{"compound": "Hf-Rh-In compound HfRhIn", "space_group": "P6̄2m, no. 189", "method": "r2SCAN", "average partial charge on hafnium by Bader partitioning [e]": 1.59, "average partial charge on rhodium by Bader partitioning [e]": -1.51, "average partial charge on indium by Bader partitioning [e]": -0.07}
{"compound": "Te3Se", "space_group": "Pmmn", "method": "r²SCAN+rVV10", "average partial charge on tellurium by Bader partitioning [e]": 0.14, "average partial charge on selenium by Bader partitioning [e]": -0.41}
{"compound": "MgRu₂P₂ (magnesium ruthenium phosphide)", "space_group": "I4/mmm, no. 139", "method": "r2SCAN", "average partial charge on magnesium by Bader partitioning [e]": 1.65, "average partial charge on ruthenium by Bader partitioning [e]": -0.43, "average partial charge on phosphorus by Bader partitioning [e]": -0.40}
{"compound": "Sc-Zr-Co compound Sc₄ZrCo₅", "space_group": "P4/mmm, no. 123", "method": "r2SCAN", "average partial charge on scandium by Bader partitioning [e]": 1.43, "average partial charge on zirconium by Bader partitioning [e]": 1.35, "average partial charge on cobalt by Bader partitioning [e]": -1.42}
{"compound": "MgTi3V5O16", "space_group": "P1", "method": "r²SCAN+U", "average partial charge on magnesium by Bader partitioning [e]": 1.76, "average partial charge on titanium by Bader partitioning [e]": 2.35, "average partial charge on vanadium by Bader partitioning [e]": 2.08, "average partial charge on oxygen by Bader partitioning [e]": -1.20}
{"compound": "SrNi₅Ge₃ (strontium nickel germanide)", "space_group": "Cmcm, no. 63", "method": "r2SCAN", "average partial charge on strontium by Bader partitioning [e]": 1.39, "average partial charge on nickel by Bader partitioning [e]": -0.18, "average partial charge on germanium by Bader partitioning [e]": -0.16}
{"compound": "SrMgTe2", "space_group": "Pnma", "method": "r²SCAN+rVV10", "average partial charge on strontium by Bader partitioning [e]": 1.48, "average partial charge on magnesium by Bader partitioning [e]": 1.61, "average partial charge on tellurium by Bader partitioning [e]": -1.55}
{"compound": "CrP₄O₁₁", "space_group": "P1̄, no. 2", "method": "r²SCAN+U", "average partial charge on chromium by Bader partitioning [e]": 1.62, "average partial charge on phosphorus by Bader partitioning [e]": 3.88, "average partial charge on oxygen by Bader partitioning [e]": -1.56}
{"compound": "CsN₃O₄ (cesium dinitramide)", "space_group": "Pca2₁, no. 29", "method": "r2SCAN", "average partial charge on cesium by Bader partitioning [e]": 0.93, "average partial charge on nitrogen by Bader partitioning [e]": 0.40, "average partial charge on oxygen by Bader partitioning [e]": -0.53}
{"compound": "Sr₂MgAg₄Ge₃ (strontium magnesium silver germanide)", "space_group": "P4̄m2, no. 115", "method": "r2SCAN", "average partial charge on strontium by Bader partitioning [e]": 1.41, "average partial charge on magnesium by Bader partitioning [e]": 1.46, "average partial charge on silver by Bader partitioning [e]": -0.66, "average partial charge on germanium by Bader partitioning [e]": -0.55}
{"compound": "NaCu2HgF8", "space_group": "I422", "method": "r2SCAN", "average partial charge on sodium by Bader partitioning [e]": 0.92, "average partial charge on copper by Bader partitioning [e]": 1.49, "average partial charge on mercury by Bader partitioning [e]": 1.42, "average partial charge on fluorine by Bader partitioning [e]": -0.66}
{"compound": "Sr-Zr-Pt compound SrZrPt₂", "space_group": "P4/mmm, no. 123", "method": "r2SCAN", "average partial charge on strontium by Bader partitioning [e]": 1.32, "average partial charge on zirconium by Bader partitioning [e]": 1.84, "average partial charge on platinum by Bader partitioning [e]": -1.58}
{"compound": "CoF₂ (cobalt fluoride)", "space_group": "Pbcn, no. 60", "method": "r²SCAN+U", "average partial charge on cobalt by Bader partitioning [e]": 1.56, "average partial charge on fluorine by Bader partitioning [e]": -0.78}
{"compound": "Zr₅GeSb₂", "space_group": "I4/mcm, no. 140", "method": "r2SCAN", "average partial charge on zirconium by Bader partitioning [e]": 1.01, "average partial charge on germanium by Bader partitioning [e]": -1.59, "average partial charge on antimony by Bader partitioning [e]": -1.72}
{"compound": "Ba₂RuCuN (barium ruthenium copper nitride)", "space_group": "P4/mmm, no. 123", "method": "r²SCAN+rVV10", "average partial charge on barium by Bader partitioning [e]": 1.20, "average partial charge on ruthenium by Bader partitioning [e]": -0.22, "average partial charge on copper by Bader partitioning [e]": -0.81, "average partial charge on nitrogen by Bader partitioning [e]": -1.36}
{"compound": "Tl4Zn3F10", "space_group": "I4/mmm", "method": "r2SCAN", "average partial charge on thallium by Bader partitioning [e]": 0.88, "average partial charge on zinc by Bader partitioning [e]": 1.51, "average partial charge on fluorine by Bader partitioning [e]": -0.80}